{"compound": "H-occupied O vacancy in amorphous In-Zn oxide with In:Zn = 1:3", "system": "site-averaged", "method": "HSE06 + transition-state theory with r2SCAN prefactors", "remark": "a learned potential made the glass; not checked against measurements; in r2SCAN it would probably ionise first at some sites", "log10 of the lowest-barrier hop's rate per second (charge +1, from H on metal to a hydroxyl, at 100 °C)": -2.2, "log10 of the lowest-barrier hop's rate per second (charge +1, from H on metal to a hydroxyl, at 250 °C)": 2.1, "log10 of the lowest-barrier hop's rate per second (charge +1, from H on metal to a hydroxyl, at 400 °C)": 4.6}
{"compound": "V_OH defect (one H inside an O vacancy) in a-In-Ga-Zn-O with In:Ga:Zn = 2:1:2", "system": "site-averaged", "method": "r2SCAN + transition-state theory", "remark": "a learned potential made the glass; not checked against measurements; in r2SCAN it would probably ionise first at some sites", "log10 of the lowest-barrier hop's rate per second (charge +1, from H on metal to a hydroxyl, at 100 °C)": -2.3, "log10 of the lowest-barrier hop's rate per second (charge +1, from H on metal to a hydroxyl, at 250 °C)": 2.1, "log10 of the lowest-barrier hop's rate per second (charge +1, from H on metal to a hydroxyl, at 400 °C)": 4.6}
{"compound": "missing oxygen atom in amorphous In-Zn oxide with an In-to-Zn atomic ratio of 1:5", "system": "site-averaged", "method": "r2SCAN + transition-state theory", "remark": "a learned potential made the glass; not checked against measurements", "log10 of the lowest-barrier hop's rate per second (charge +2, the vacancy moves, at 100 °C)": 4.5, "log10 of the lowest-barrier hop's rate per second (charge +2, the vacancy moves, at 250 °C)": 6.9, "log10 of the lowest-barrier hop's rate per second (charge +2, the vacancy moves, at 400 °C)": 8.3}
{"compound": "H-occupied O vacancy in amorphous In-Ga oxide with In:Ga = 1:2", "system": "site-averaged", "method": "r2SCAN + transition-state theory", "remark": "a learned potential made the glass; not checked against measurements", "log10 of the lowest-barrier hop's rate per second (charge +1, H moves among the metals, at 100 °C)": -5.3, "log10 of the lowest-barrier hop's rate per second (charge +1, H moves among the metals, at 250 °C)": 0.0, "log10 of the lowest-barrier hop's rate per second (charge +1, H moves among the metals, at 400 °C)": 3.0}
{"compound": "H_i in a-InGaZnO4", "system": "site-averaged", "method": "HSE06 + transition-state theory with r2SCAN prefactors", "remark": "a learned potential made the glass; not checked against measurements", "log10 of the lowest-barrier hop's rate per second (charge +1, the proton moves to another O, at 100 °C)": 4.9, "log10 of the lowest-barrier hop's rate per second (charge +1, the proton moves to another O, at 250 °C)": 7.2, "log10 of the lowest-barrier hop's rate per second (charge +1, the proton moves to another O, at 400 °C)": 8.5}
{"compound": "two H sitting in one O vacancy of amorphous In-Ga-Zn oxide having In:Ga:Zn = 4:2:3", "system": "site-averaged", "method": "HISS + transition-state theory with r2SCAN prefactors", "remark": "a learned potential made the glass; not checked against measurements; in r2SCAN it would probably ionise first at some sites", "log10 of the lowest-barrier hop's rate per second (charge 0, H moves among the metals, at 100 °C)": 3.3, "log10 of the lowest-barrier hop's rate per second (charge 0, H moves among the metals, at 250 °C)": 6.1, "log10 of the lowest-barrier hop's rate per second (charge 0, H moves among the metals, at 400 °C)": 6.9}
{"compound": "V_OH defect (one H inside an O vacancy) in a-In-Ga-Zn-O with In:Ga:Zn = 5:1:3", "system": "site-averaged", "method": "DD-PBE0 + transition-state theory with r2SCAN prefactors", "remark": "a learned potential made the glass; not checked against measurements; in r2SCAN it would probably ionise first at some sites", "log10 of the lowest-barrier hop's rate per second (charge +1, H moves among the metals, at 100 °C)": -11.0, "log10 of the lowest-barrier hop's rate per second (charge +1, H moves among the metals, at 250 °C)": -4.0, "log10 of the lowest-barrier hop's rate per second (charge +1, H moves among the metals, at 400 °C)": -0.1}
{"compound": "an interstitial H2 molecule in amorphous In-Ga-Zn oxide (In:Ga:Zn = 3:1:1)", "system": "mean over sites beside voids", "method": "HISS + transition-state theory with r2SCAN prefactors", "remark": "a learned potential made the glass; not checked against measurements", "log10 of the lowest-barrier hop's rate per second (charge 0, from H2 to one H on metal and a hydroxyl, at 100 °C)": 4.0, "log10 of the lowest-barrier hop's rate per second (charge 0, from H2 to one H on metal and a hydroxyl, at 250 °C)": 6.3, "log10 of the lowest-barrier hop's rate per second (charge 0, from H2 to one H on metal and a hydroxyl, at 400 °C)": 7.6}
{"compound": "V_OH defect (one H inside an O vacancy) in a-In-Ga-Zn-O with In:Ga:Zn = 5:1:6", "system": "site-averaged", "method": "HSE06 (relaxed in HSE06) + transition-state theory with r2SCAN prefactors", "remark": "a learned potential made the glass; not checked against measurements; in r2SCAN it would probably ionise first at some sites", "log10 of the lowest-barrier hop's rate per second (charge +1, from H on metal to a hydroxyl, at 100 °C)": -1.0, "log10 of the lowest-barrier hop's rate per second (charge +1, from H on metal to a hydroxyl, at 250 °C)": 3.0, "log10 of the lowest-barrier hop's rate per second (charge +1, from H on metal to a hydroxyl, at 400 °C)": 5.3}
{"compound": "an interstitial H2 molecule in amorphous In-Ga oxide (In:Ga = 2:1)", "system": "mean over sites beside voids", "method": "r2SCAN + transition-state theory", "remark": "a learned potential made the glass; not checked against measurements", "log10 of the lowest-barrier hop's rate per second (charge 0, H2 moves to another place, at 100 °C)": -5.1, "log10 of the lowest-barrier hop's rate per second (charge 0, H2 moves to another place, at 250 °C)": -0.1, "log10 of the lowest-barrier hop's rate per second (charge 0, H2 moves to another place, at 400 °C)": 2.7}
{"compound": "H-occupied O vacancy in amorphous Ga-Zn oxide with Ga:Zn = 1:2", "system": "site-averaged", "method": "HSE06 (relaxed in HSE06) + transition-state theory with r2SCAN prefactors", "remark": "a learned potential made the glass; not checked against measurements", "log10 of the lowest-barrier hop's rate per second (charge +1, H moves among the metals, at 100 °C)": -11.2, "log10 of the lowest-barrier hop's rate per second (charge +1, H moves among the metals, at 250 °C)": -4.1, "log10 of the lowest-barrier hop's rate per second (charge +1, H moves among the metals, at 400 °C)": -0.2}
{"compound": "H_i in a-In-Ga-Zn-O (In:Ga:Zn = 1:2:1)", "system": "site-averaged", "method": "DD-PBE0 + transition-state theory with r2SCAN prefactors", "remark": "a learned potential made the glass; not checked against measurements; in r2SCAN it would probably ionise first at some sites", "log10 of the lowest-barrier hop's rate per second (charge -1, H moves among the metals, at 100 °C)": 1.3, "log10 of the lowest-barrier hop's rate per second (charge -1, H moves among the metals, at 250 °C)": 4.7, "log10 of the lowest-barrier hop's rate per second (charge -1, H moves among the metals, at 400 °C)": 6.6}